crystal & space group & system & theory & remark & result & measured \\
\hline
tetragonal Sr$_{4}$OSe$_{3}$ & P4/mmm & - & DFT-r2SCAN & - & average volume per atom 28.0 Å³/atom & - \\
monoclinic ZnCdGe$_{2}$P$_{2}$As$_{2}$ & C2 & +3% [010]/[100] shear strain & DFT-r2SCAN & - & calculated lowest direct bandgap 0.738 eV & - \\
BaCdGeS4 & P21/m & - & DSH & - & calculated lowest direct bandgap 3.619 eV; median optical transition energy 7.651 eV & BaCdGeS4 (orthorhombic, Fdd2): band gap 2.58 eV \\
Cr4Mo3 & C2/m & +0.75% biaxial strain in the (001) plane & DFT-r2SCAN & - & distance from molybdenum to the furthest atom in its first coordination sphere 3.021 Å; relative change in the (001) interplanar spacing -0.604 % & - \\
trigonal Ge$_{2}$SnS$_{2}$Te & P3m1 & - & PET-MAD-S 1.6 (machine-learned potential) & - & bulk modulus 28 GPa & - \\
orthorhombic Fe$_{5}$Al$_{6}$ & Immm & +0.5% (010) biaxial strain & PET-OMat-S (machine-learned potential) & - & average volume per atom 13.0 Å³/atom & - \\
tetragonal CsKSe & P4/nmm & - & DFT-HSE06 & - & D$_{calc}$ 3.434 g/cm3; average nearest-neighbor distance 3.377 Å; a-axis lattice constant 5.308 Å; lattice constant c 8.615 Å; average nearest-neighbor distance at the 12-coordinate K site 3.711 Å & - \\
tetragonal CaCrS$_{2}$ & P4/nmm & - & PET-OMat-S (machine-learned potential) & - & average volume per atom 21.6 Å³/atom & - \\
YAu4In & Cmmm & - & DFT (LDA) & doubtful: it includes the strain energy of another functional's geometry & E$_{f}$ -0.38 eV/atom & - \\
hexagonal InGaS$_{3}$ & P6$_{1}$ & at 4.5 gigapascals & DFT-HSE06 & - & volumetric strain -10.69 % & - \\
triclinic NbI$_{5}$ & P-1 & at 6 gigapascals & r²SCAN+D3(BJ) & - & distance from niobium to the furthest atom in its first coordination sphere 2.856 Å; volumetric strain -19.61 % & - \\
orthorhombic Pb$_{4}$S$_{3}$Se & Amm2 & - & LMBJ & - & electron effective mass 0.28 m_e & - \\